First-principles data

Ge vacancy near the SiO₂/Si₀.₅Ge₀.₅(001) interface (Si₀.₅Ge₀.₅ strained to Si), 9.1 Å into the Si0.5Ge0.5 from interface 2, at a site bonded to 2 Ge + 2 Si by HSE06 (remark: one site in one model; not converged with the cell's size; this method missed its lab check) → transition level above valence band of Si0.5Ge0.5 (0/-1) 0.15 eV, transition level below conduction band of Si0.5Ge0.5 (0/-1) 0.59 eV, transition level above valence band of amorphous SiO2 (0/-1) 4.85 eV, transition level below conduction band of amorphous SiO2 (0/-1) 2.62 eV
Ge vacancy near the interface of HfO₂/SiO₂ on Si₀.₅Ge₀.₅(001) pseudomorphically strained to Si, 1.7 Å into the Si0.5Ge0.5 from interface 1, the upper (001) face of Si0.5Ge0.5 against SiO2, at a site bonded to 4 Si by r²SCAN (remark: one site in one model; one charge is only metastable; the defect moves or rebonds away from this site; includes a wider rearrangement of the stack; not converged with the cell's size; the same calculation in HSE06 missed its lab check) → transition level above valence band of Si0.5Ge0.5 (+1/0) -0.47 eV